Q: What does HSE give for tetragonal MgO4Te (No. 82)?
A: The density is 2.623 g/cm³, the mean distance to the nearest neighbour is 1.820 Å, the lattice constant a is 5.753 Å, the lattice constant c is 8.261 Å and the mean distance from the Te site to its 4 nearest neighbours is 1.796 Å.

Q: What does HSE give for monoclinic Ba2GeS4 (No. 11)?
A: The density is 4.001 g/cm³, the mean distance to the nearest neighbour is 2.478 Å, the lattice constant a is 6.844 Å, the lattice constant b is 6.839 Å, the lattice constant c is 8.893 Å and the β of the conventional cell is 108.5 °.
Experimentally, Ba2GeS4 (orthorhombic, Pnma) has a density of 4.15 g/cm³.

Q: What does r²SCAN give for BaCu3In (I4mm)?
A: The density is 6.869 g/cm³, the mean distance to the nearest neighbour is 2.699 Å, the lattice constant a is 4.703 Å, the lattice constant c is 9.679 Å and the mean distance from the Cu site to its first shell of neighbours is 2.570 Å.

Q: What does HSE give for SnGeTiO6 (P312)?
A: The density is 5.952 g/cm³, the mean distance to the nearest neighbour is 1.916 Å, the lattice constant a is 4.934 Å, the lattice constant c is 4.435 Å and the mean distance from the Ti site to its 6 nearest neighbours is 1.938 Å.

Task: estimate the r²SCAN result for rhombohedral Cd7SeTe6 (No. 160).
Answer: density 5.641 g/cm³, mean distance to the nearest neighbour 2.798 Å, lattice constant a 4.597 Å, lattice constant c 78.74 Å and mean distance from the Cd site to its 4 nearest neighbours 2.815 Å

Q: What does r²SCAN give for orthorhombic MgSe2Zn (No. 51)?
A: The density is 4.550 g/cm³, the mean distance to the nearest neighbour is 2.446 Å, the lattice constant a is 6.843 Å, the lattice constant b is 3.904 Å, the lattice constant c is 6.766 Å and the mean distance from the Zn site to its 3 nearest neighbours is 2.360 Å.

Task: estimate the r²SCAN result for LiYPdSi (F-43m).
Answer: density 5.751 g/cm³, mean distance to the nearest neighbour 2.785 Å, lattice constant a 6.432 Å and mean distance from the Si site to its 8 nearest neighbours 2.785 Å

Q: What does r²SCAN give for tetragonal Pt2RhRu (No. 123)?
A: The density is 17.04 g/cm³, the mean distance to the nearest neighbour is 2.733 Å, the lattice constant a is 3.865 Å, the lattice constant c is 3.874 Å and the mean distance from the Pt site to its 8 nearest neighbours is 2.735 Å.